{"compound": "MgZnSiGeO6", "space_group": "R3", "method": "PBEsol", "mean electron effective mass [m_e]": 0.30}
{"compound": "Sb8TeSe4S7", "space_group": "Pm", "method": "r²SCAN+rVV10", "mean electron effective mass [m_e]": 0.33}
{"compound": "Y4Hf2TiSnO14", "space_group": "C2/m", "method": "TPSS", "mean electron effective mass [m_e]": 1.66}
{"compound": "Ta3NbN4", "space_group": "C2", "method": "PBEsol", "remark": "doubtful", "mean electron effective mass [m_e]": 0.49}
{"compound": "YScIn2N4", "space_group": "Pmm2", "method": "r2SCAN", "mean electron effective mass [m_e]": 0.24}
{"compound": "AlIn2Ga2Sb5", "space_group": "P1", "method": "PBE+D3(BJ)", "remark": "doubtful: the gap is so narrow that the bands may be inverted", "mean electron effective mass [m_e]": 0.02}
{"compound": "HfZrNi2Sn2", "space_group": "R3m", "method": "PBE", "mean electron effective mass [m_e]": 0.54}
{"compound": "Nb4Co4SnPb3", "space_group": "P-43m", "method": "PBEsol", "mean electron effective mass [m_e]": 1.33}